Calculated properties

Compound  Symmetry  Case  Theory  Remark  Result
Zr11TaCo2Ga4  Amm2, no. 38  -  rMS-RPBEl  -  D(E) averaged from about 0.4 eV below to about 0.4 eV above EF 1.045 states/eV per atom
Ru5Co7  P3m1, no. 156  point defect Mn(Co) (site 1 of 7), with 14.3% manganese  GGA-PBEsol  -  D(E) averaged from about 0.4 eV below to about 0.4 eV above EF 1.149 states/eV per atom; spin polarization near EF -9.10 %; net magnetic moment of the simulation cell (spin only) 7.165 μ_B; maximum site-projected spin moment 1.690 μ_B
ordered In0.25Ga0.75As  Pm-3m, no. 221  -  GGA-PBEsol  -  D(E) averaged from about 0.4 eV below to about 0.4 eV above EF 0.498 states/eV per atom
TiNb2TaC4  P4/mmm, no. 123  point defect W(Ti), with 25% tungsten  vdW-DF3-opt1  -  D(E) averaged from about 0.4 eV below to about 0.4 eV above EF 0.349 states/eV per atom
Ti2WGe2  P4/mbm, no. 127  -  GGA-PBEsol  -  D(E) averaged from about 0.4 eV below to about 0.4 eV above EF 0.446 states/eV per atom
Ba2Pt4NiGe3  P-4m2, no. 115  neutral point defect Ni(Ge) (4-fold site), 30-atom simulation cell  GGA-PBEsol  -  D(E) averaged from about 0.4 eV below to about 0.4 eV above EF 0.740 states/eV per atom
Ni2Si  P-62m, no. 189  point defect In(Si) (11-fold site), 1 out of 9  HSE  doubtful: it relaxed to a cell whose proportions differ from the given one's by over 8%  D(E) averaged from about 0.4 eV below to about 0.4 eV above EF 0.229 states/eV per atom
MnTi2O4  I41/amd  neutral H interstitial, 28-atom cell  AM05  -  D(E) averaged from about 0.4 eV below to about 0.4 eV above EF 0.445 states/eV per atom; spin polarization near EF -30.41 %; net magnetic moment of the simulation cell (spin only) 14.83 μ_B; maximum site-projected spin moment 4.115 μ_B
Co21Ni2Pt  Immm, no. 71  -  GGA-PBEsol  -  D(E) averaged from about 0.4 eV below to about 0.4 eV above EF 1.125 states/eV per atom; spin polarization near EF -62.07 %; maximum site-projected spin moment 1.686 μ_B; mixing energy relative to Co7Pt and Co7Ni in the Fm-3m structure 0.220 meV/atom
TaNiGa  P31m  -  r²SCAN  -  D(E) averaged from about 0.4 eV below to about 0.4 eV above EF 0.513 states/eV per atom
ordered SnS0.75Se0.25Te  P3m1, no. 156  point defect Bi(Sn) (site 1 of 4), 1 out of 12  r2SCAN+D3(BJ)-ATM  -  D(E) averaged from about 0.4 eV below to about 0.4 eV above EF 0.290 states/eV per atom
AuInSb  F-43m, no. 216  neutral point defect Sb(Au), 48-atom simulation cell  r²SCAN  -  D(E) averaged from about 0.4 eV below to about 0.4 eV above EF 0.465 states/eV per atom
Co2Rh3NiAl6  Immm, no. 71  -  v2-sregTM  doubtful: the average over energy may be far from the value at the Fermi level itself, and can even change the other way  D(E) averaged from about 0.4 eV below to about 0.4 eV above EF 0.474 states/eV per atom
La2PtAuZn4  Amm2, no. 38  point defect Ni(Pt), 1 out of 4  MS-PBEl  -  D(E) averaged from about 0.4 eV below to about 0.4 eV above EF 0.546 states/eV per atom
Co4Pd3Ni3  P3m1, no. 156  point defect Cu(Ni) (next to 9 Ni and 3 Pd), with 16.7% copper  r²SCAN  -  D(E) averaged from about 0.4 eV below to about 0.4 eV above EF 0.943 states/eV per atom; spin polarization near EF -68.09 %; net magnetic moment of the simulation cell (spin only) 21.38 μ_B; maximum site-projected spin moment 2.145 μ_B
TaPt  Pmma, no. 51  -  GGA-PBEsol  -  D(E) averaged from about 0.4 eV below to about 0.4 eV above EF 0.552 states/eV per atom; arithmetic mean of the Voigt and Reuss shear moduli 131.7 GPa; Young's modulus (Voigt–Reuss–Hill average) 340.0 GPa; VRH Poisson's ratio 0.291; isotropic aggregate VP 4.770 km s⁻¹; aggregate shear-wave velocity VS 2.590 km s⁻¹
ordered PtS0.2SeTe0.8  P3m1, no. 156  point defect Br(Se) (site 2 of 5), 1 out of 15  rVV10  -  D(E) averaged from about 0.4 eV below to about 0.4 eV above EF 0.384 states/eV per atom
Ti6Ga2C  Fm-3m, no. 225  point defect Si(Ga), 1 out of 8  optPBE-vdW  -  D(E) averaged from about 0.4 eV below to about 0.4 eV above EF 1.079 states/eV per atom; maximum site-projected spin moment 0.186 μ_B
Mo2NiAl9  P1, no. 1  -  MS-B86bl  -  D(E) averaged from about 0.4 eV below to about 0.4 eV above EF 0.452 states/eV per atom
NiAs-type ScTe  P63/mmc  W substituting for Sc, 25% W  LDA  -  D(E) averaged from about 0.4 eV below to about 0.4 eV above EF 0.796 states/eV per atom
Rh3CoAl4  P4/mmm, no. 123  -  HSEsol  -  D(E) averaged from about 0.4 eV below to about 0.4 eV above EF 0.183 states/eV per atom; spin polarization near EF 36.36 %; maximum site-projected spin moment 1.201 μ_B
Sc4BiSb2  I-42d  neutral Sc interstitial, 28-atom cell  SOGGA  -  D(E) averaged from about 0.4 eV below to about 0.4 eV above EF 0.978 states/eV per atom
VFe14Ir  Cmmm, no. 65  neutral point defect Vac(Fe) (site 3 of 6), 32-atom simulation cell  GGA-PBEsol  doubtful  D(E) averaged from about 0.4 eV below to about 0.4 eV above EF 0.908 states/eV per atom; spin polarization near EF 10.23 %; net magnetic moment of the simulation cell (spin only) 57.84 μ_B; maximum site-projected spin moment 2.458 μ_B
VCo2Ge  I4/mmm, no. 139  -  HSE  doubtful: this method may have relaxed the cell to another structure than the given one  D(E) averaged from about 0.4 eV below to about 0.4 eV above EF 0.180 states/eV per atom; spin polarization near EF 98.50 %; maximum site-projected spin moment 1.409 μ_B